Computed values

r2SCAN on r2SCAN+rVV10 geometries run on bare Ru(0001), surface Ru atom (bonded to H and 9 Ru, and to Ge of the adsorbate; 0.1 Å above the adsorbate-free surface's top heavy atom; one of 3 alike) beside reacted GeH4 (split into GeH (on Ru) and 3 × H (on Ru)), coverage 0.99 per nm² (remark: other products may be lower) finished: Bader charge of Ru (ground state) = -0.06 e, Bader charge of Ru (with the core hole, counting its charge) = -0.35 e